According to RPBE//rev-vdW-DF2, MoCp(CO)2(NO) adsorbed on Mo(110) precovered with 11.4 H per nm² (slab cell with a surface area of 1.75 nm²) (remark: the same calculation in rev-vdW-DF2 missed its lab check on clean surfaces; an adsorbed state may be short-lived) has an adsorption energy (negative if bound) of -2.59 eV.

At the ωB97M-V/C-PCM//B3LYP-D4 level, the aqueous cleavage of the Si-O bond of Si(OSi(OH)3)2F-OSi(OH)3 (a cluster model of SiO2) by HF2⁻ (3 further explicit waters, etchant at 1 mol/L, associative path) (remark: this method missed its lab check) shows a Gibbs energy of the product complex relative to the separated reactants (25 °C) of 3.5 kJ/mol.

According to ωB97M-V/SMD//B3LYP-D4, the third transition state in the aqueous cleavage of the Si-N bond of Si(OH)2F-NHSiH3 (a cluster model of silicon nitride) by acid hydrolysis with H3O⁺ (3 further explicit waters, etchant at 1 mol/L, associative path; at this point: Si-N breaks) has a Si-N Wiberg bond order (bond to the leaving group) of 0.13, an intrinsic atomic orbital charge on the central Si of 1.98 e and an intrinsic atomic orbital charge on the leaving N of -1.00 e.

At the LAK on r²SCAN geometries level, an O atom (neighbours Ga at 1.82 Å (which has 4 O), Zn at 1.92 Å (4 O), Zn at 1.95 Å (3 O); 3.47 Å from the defect) at an O vacancy (charge 0; the missing O was bonded to 2 In and 2 Zn; nearest metals Zn at 1.7 Å, In at 2.2 Å, In at 2.6 Å, Zn at 3.0 Å and Ga at 3.1 Å) in amorphous oxide with a metal composition of In:Ga:Zn = 1:1:2 (remark: such values missed their lab check; a learned potential made the glass) shows a quadrupole coupling C_Q of ¹⁷O of 3.49 MHz and a field-gradient asymmetry η of 0.75.

According to DFT-r2SCAN, an O atom (bonded to 1 In and 3 Zn; 3.35 Å from the defect) at interstitial H (charge -1; as a hydroxyl; nearest metals Zn at 2.2 Å, Zn at 2.7 Å, In at 2.7 Å, Zn at 2.7 Å and Zn at 2.8 Å) in amorphous oxide with a metal composition of In:Ga:Zn = 1:1:4 (remark: not checked against measurements; a learned potential made the glass; it may ionize in a larger cell; metals trap two of the electrons, and in HSE06 such forms are almost never as stable as charge +1; without the cell's charged background, about 0.2 eV higher per unit of positive charge; with the core hole its sign may differ) has an initial-state O 1s binding-energy shift (relative to its element's mean in the defect-free film) of -0.06 eV and an initial-state O 1s binding-energy shift (relative to the same atom without the defect) of 0.06 eV.

According to CCSD(T)//ωB97X-D3(BJ), the gas-phase dissociation BH(NEt2) → B(NEt2) + H (remark: not checked against measurements) has a bond dissociation energy at 0 K of 2.90 eV.

At the HSE06 ΔSCF on r²SCAN geometries level, an O atom (neighbours Zn at 1.93 Å (which has 4 O), Zn at 1.99 Å (4 O), Zn at 2.06 Å (4 O), In at 2.15 Å (6 O); 2.69 Å from the defect) at interstitial H (charge -1; as H on metal; nearest metals Zn at 1.7 Å, Zn at 1.8 Å, In at 2.8 Å, Zn at 2.9 Å and Zn at 3.1 Å) in In-Zn-O in the amorphous phase (In:Zn at. ratio 1:1) (remark: not checked against measurements; a learned potential made the glass; usually not the lowest form at this charge; without the cell's charged background, about 0.2 eV higher per unit of positive charge) shows a core-level O 1s binding-energy shift (relative to its element's mean in the defect-free film) of -0.03 eV.

According to DFT-r2SCAN, a Ga atom (with a share of the trapped electrons; neighbours O at 1.89, 1.95 and 1.96 Å; nearest metal Ga at 2.42 Å; 3.6 Å from the defect) at interstitial H (charge -1; as a hydroxyl; nearest metals Ga at 2.6 Å, Ga at 2.6 Å, Ga at 2.8 Å, Ga at 2.9 Å and Ga at 3.1 Å) in amorphous Ga2O3 (remark: a learned potential made the glass; metals trap two of the electrons, and in HSE06 such forms are almost never as stable as charge +1; includes a lasting rearrangement of the glass) has a gain of s electrons in the atom's sphere (relative to the same atom without the defect) of 0.11.

According to transition-state theory on optB88-vdW//r²SCAN+rVV10, 3-hexyne adsorbed on amorphous Al2O3 with 7.2 OH per 100 Å² of surface (in-plane cell area 1.11 nm²) (remark: not checked against measurements; includes a surface proton's move; one patch of a glass that a learned potential made; the slab has a lower form) has a Arrhenius activation energy of molecular desorption (250 °C) of 0.78 eV, a log10 of the rate constant of molecular desorption in s⁻¹ (150 °C) of 7.6, a log10 of the rate constant of molecular desorption in s⁻¹ (250 °C) of 9.4, a log10 of the rate constant of molecular desorption in s⁻¹ (350 °C) of 10.6 and a log10 of the rate constant of molecular desorption in s⁻¹ (450 °C) of 11.4.

At the r²SCAN+rVV10 level, the reaction Ta(NMe2)5 → C10H29N5Ta* + H* (by C-H scission; Ta(NMe2)5 = pentakis(dimethylamido)tantalum) at a full inhibitor layer of acetylacetone (enol) (bound by Hacac → C5H7O2* + ½ H2; 2.7 per nm²) on bare Cu(111) slab (in-plane cell area 1.48 nm²) (remark: an unconfirmed saddle; the inhibitors move aside, over an unknown barrier) shows a reacting C-H distance at the transition state of 1.94 Å, a reacting H-Cu distance at the transition state of 1.75 Å and a reacting C-Cu distance at the transition state of 3.17 Å.

According to DFT-HSE06, PdGa (#198) (after r2SCAN structural relaxation) has a mean Fermi velocity of 8.46 ×10⁵ m/s.

At the PBE0-D3(BJ)/SMD//B3LYP-D4 level, the reaction Si(OSiH3)3-OH + HF + CH3COOH (aq, Si-O cleavage, SiO2 cluster model) (microsolvated by 3 additional H2O, c(preassociated etchant) = 1 mol/L, associative path) (remark: this method missed its lab check; the change with temperature is unreliable) shows a log10 of the Eyring rate per bond in s⁻¹ (80 °C, 1 mol/L of preassociated etchant) of 2.5.

According to harmonic transition-state theory on rev-vdW-DF2, the reaction HI* + O* → OH* + I* on Al-terminated θ-CuAl2(001) (remark: this method missed its lab check on barriers) has a log10 of the forward rate constant in s⁻¹ (200 °C, per site at unit coverages) of 10.8, a log10 of the forward rate constant in s⁻¹ (300 °C, per site at unit coverages) of 11.0 and a log10 of the forward rate constant in s⁻¹ (400 °C, per site at unit coverages) of 11.1.

According to DD-r²SCAN, interstitial H next to interstitial H in monoclinic HfO2 (P21/c) (net spin 1 μB at charge -1 and 0 μB at charge -2, in a metastable form at charge -2) (remark: one charge is never the lowest (negative U); the pair isn't bound at some charges; the host also self-traps holes; such values missed their lab check) has a vertical emission energy if radiative (hole capture at charge -2) of 1.68 eV.

At the DFT-r2SCAN level, a Zn atom (bonded to 4 O; 3.73 Å from the defect) at an O vacancy holding one H (charge -1; as H on metal; the missing O was bonded to 2 In and 1 Zn; nearest metals Ga at 1.1 Å, Zn at 1.8 Å, Zn at 2.0 Å, In at 3.3 Å and Zn at 3.4 Å) in amorphous oxide with a metal composition of In:Ga:Zn = 3:1:1 (remark: not checked against measurements; a learned potential made the glass; it may ionize in a larger cell; metals trap two of the electrons, and in HSE06 such forms are almost never as stable as charge +1; without the cell's charged background, about 0.2 eV higher per unit of positive charge; with the core hole its sign may differ) shows an initial-state Zn 1s binding-energy shift (relative to its element's mean in the defect-free film) of -0.26 eV and an initial-state Zn 1s binding-energy shift (relative to the same atom without the defect) of -0.24 eV.

According to DFT-r2SCAN, an In atom (bonded to 5 O; 3.86 Å from the defect) at an O vacancy (charge 0; the missing O was bonded to 1 In and 2 Ga; nearest metals Ga at 1.6 Å, Ga at 1.8 Å, In at 2.2 Å, Ga at 3.2 Å and Ga at 3.5 Å) in In-Ga-O in the amorphous phase (In:Ga at. ratio 1:2) (remark: such values missed their lab check, which had only other elements; a learned potential made the glass) has a quadrupole coupling C_Q of ¹¹⁵In of -250 MHz and a field-gradient asymmetry η of 0.64.

According to transition-state theory on HSE06-D3(BJ)//r²SCAN+rVV10, the reaction O-SiH2I* + H2O → O-SiH2(OH)* + HI (co-reactant's ligand exchange; following O-H* + SiH2I2 → O-SiH2I* + HI; the grafted Si is bonded to one O of the surface) on amorphous InGaZnO4 with 6.9 OH per nm² (1.16 nm² cell) (remark: r2SCAN+rVV10 missed its lab check on barriers; a higher saddle may lie on the way; a lower path may exist; one patch of a glass that a learned potential made; the products lie above the transition state) has a log10 of the rate of crossing the barrier in s⁻¹ (from the gas at 1 Torr, per free site, 200 °C) of 0.3, a log10 of the rate of crossing the barrier in s⁻¹ (from the gas at 1 Torr, per free site, 300 °C) of 0.4, a log10 of the rate of crossing the barrier in s⁻¹ (from the gas at 1 Torr, per free site, 400 °C) of 0.5, a log10 of the rate constant of crossing the barrier in s⁻¹ (from an intermediate, 100 °C) of 1.0, a log10 of the rate constant of crossing the barrier in s⁻¹ (from an intermediate, 200 °C) of 3.7 and a log10 of the rate constant of crossing the barrier in s⁻¹ (from an intermediate, 300 °C) of 5.4.

According to PBE0-D3(BJ)//ωB97X-D3(BJ), gas-phase Co(CO)2⁺ production via e⁻ + Co(SiCl3)(CO)2 → Co(CO)2⁺ + SiCl3 + 2e⁻ (remark: not checked against measurements; a ground state's spin is unsure) has a thermochemical threshold energy at 0 K of 9.02 eV.

According to RPBE-D3//r²SCAN+rVV10, GaMe3 adsorbed on hydroxylated bixbyite In2O3(111), with 3.4 bridging OH per nm² (coverage 0.56 per nm², reacted: split into GaC2H6 (on O) and CH3 (on O), 1 Ga-C bond opened) (remark: not checked against measurements; electrons probably enter the slab's conduction band, so it's sensitive to the cell and method; other products may be lower) has a reactive adsorption energy from the gas (negative if exothermic) of -1.52 eV.

At the harmonic transition-state theory on r²SCAN+rVV10//rev-vdW-DF2 level, the reaction Ru(cymene)(tmm)* → Ru(CH2C(CH)CH2)(cymene)* + H* on Ru(0001) precovered with 10.1 H per nm² (1.59 nm² cell, cymene: p-cymene, tmm: trimethylenemethane) (remark: the same calculation in rev-vdW-DF2 missed its lab check on clean surfaces' barriers; the search may have missed a lower arrangement of the layer; may be too fast, as any rise to the separated fragments isn't counted) shows a log10 of the forward rate constant in s⁻¹ (200 °C) of 11.4, a log10 of the forward rate constant in s⁻¹ (300 °C) of 11.7 and a log10 of the forward rate constant in s⁻¹ (400 °C) of 11.9.

At the DFT-r2SCAN level, vanadium mononitride (#187) shows a lattice constant a of 2.728 Å and a lattice constant c of 2.633 Å.

At the DFT (LDA) level, Ga- and Ta-codoped o-Hf0.5Zr0.5O2 (Pca2₁), Ga at 6.25% and Ta at 6.25% of the cation sublattice (fully relaxed, single Hf14Zr14Ga2Ta2O64 SQS) (remark: not checked against measurements) shows a mean optical permittivity of 5.36.

According to transition-state theory on ωB97M-V//r²SCAN+rVV10, H2 adsorbed on methylated amorphous SiO2 (a model of SiOCH), with 2.8 Si-CH3 and 1.4 OH per nm², carrying the product of O-H* + Mo(NtBu)2(NMe2)2 → O-Mo(NtBu)2(NMe2)* + HNMe2 (in-plane cell area 1.45 nm²) (remark: not checked against measurements; one patch of a glass that a learned potential made; the reference surface relaxed to a lower form; the slab may have a lower form) has a log10 of the rate constant of molecular desorption in s⁻¹ (350 °C) of 13.0 and a log10 of the rate constant of molecular desorption in s⁻¹ (450 °C) of 13.0.

At the ωB97X-D3(BJ) level, gaseous SiMe2(OSiH3) (name: dimethyl(siloxo)silicon) shows a Si-C distance (center to ligand) of 1.871 Å, a Si-O distance (center to ligand) of 1.655 Å, a C-Si-C angle (at the central atom) of 111 degrees, a smallest C-Si-O angle (at the central atom) of 107 degrees and a largest C-Si-O angle (at the central atom) of 109 degrees.